r2SCAN+rVV10 with dielectric-dependent hybrid r2SCAN band edges predicts that F-43m CdS(110) on F-43m InAs(110) has a VBM of CdS relative to InAs of -1.58 eV.
r2SCAN+rVV10 with HSE06 band edges gives P-4m2 InGaAs2(100) [zincblende (110)] on I41/amd ThCl4(101) a VBM of InGaAs2 relative to ThCl4 of 3.01 eV and a CBM of InGaAs2 relative to ThCl4 of -1.51 eV.
r2SCAN+rVV10 with dielectric-dependent hybrid r2SCAN band edges gives the cubic GaP(110)/cubic AlP(110) heterointerface a VBM of GaP relative to AlP of 0.72 eV. When the interface of AlP with GaP (zincblende) is measured, the valence band offset is 0.55 eV (GaP's edge is the higher).
r2SCAN+rVV10 with HSE06 band edges predicts that the triclinic HfZrO4(101) [baddeleyite (-101)]/monoclinic As2Se3(010) heterointerface has a VBM of HfZrO4 relative to As2Se3 of -2.36 eV and a CBM of HfZrO4 relative to As2Se3 of 1.04 eV.
r2SCAN+rVV10 with HSE06 band edges predicts that the cubic SrSe(100)/rhombohedral RbTmO2(0001) heterointerface (remark: 4f levels left out) has a VBM of SrSe relative to RbTmO2 of -2.39 eV and a CBM of SrSe relative to RbTmO2 of -4.56 eV.
r2SCAN+rVV10 with HSE06 band edges predicts that I-42d SiO2(001) on P213 RuSi(100) has a VBM of SiO2 relative to RuSi of -3.37 eV and a CBM of SiO2 relative to RuSi of 3.76 eV.
r2SCAN+rVV10 with HSE06 band edges gives Pnma Sb2S3(100) on R-3m NaHoS2(10-14) (remark: 4f levels left out) a VBM of Sb2S3 relative to NaHoS2 of -0.07 eV and a CBM of Sb2S3 relative to NaHoS2 of -1.40 eV.
hybrid DFT (HSE06) predicts that the tetragonal CuAlSe2(101)/tetragonal CuInS2(101) heterointerface, fit 3 (remark: this method missed its lab check) has a VBM of CuAlSe2 relative to CuInS2 of -0.36 eV and a CBM of CuAlSe2 relative to CuInS2 of 0.76 eV.
r2SCAN+rVV10 with HSE06 band edges gives the trigonal SiO2(10-10)/orthorhombic BaI2(101) heterointerface a VBM of SiO2 relative to BaI2 of -2.58 eV and a CBM of SiO2 relative to BaI2 of 1.39 eV.
r2SCAN+rVV10 gives the cubic AlP(110)/tetragonal Ga2AsP(100) [zincblende (110)] heterointerface, fit 3 (remark: this method missed its lab check) a VBM of AlP relative to Ga2AsP of -0.89 eV and a CBM of AlP relative to Ga2AsP of -0.40 eV.
r2SCAN+rVV10 with HSE06 band edges predicts that the monoclinic HfZrO4(001) [ferroelectric hafnia (100)]/monoclinic ScTaO4(010) heterointerface has a VBM of HfZrO4 relative to ScTaO4 of 0.20 eV and a CBM of HfZrO4 relative to ScTaO4 of 0.12 eV.
r2SCAN+rVV10 with HSE06 band edges predicts that the tetragonal Ba4As2O(001)/triclinic Nb2Se9(001) heterointerface has a VBM of Ba4As2O relative to Nb2Se9 of 0.61 eV and a CBM of Ba4As2O relative to Nb2Se9 of 0.25 eV.